compound; method; remark; result
amorphous Hf92Ge8 oxide; r²SCAN with HSE06's shift; a learned potential made the glass; "calculated optical band gap E_g from the Tauc plot 5.42 eV; real part of the refractive index at 633 nm 2.079"
melt-quenched amorphous Si-Te-Ge (31 at.% Te and 27 at.% Ge, balance Si); r²SCAN+rVV10; a learned potential made the glass; "mass density 4.386 g/cc; elastic modulus (E) 50.9 GPa; mean number of nearest neighbours 3.39; average distance between bonded atoms 2.486 angstrom; ΔE_form 0.123 eV per atom"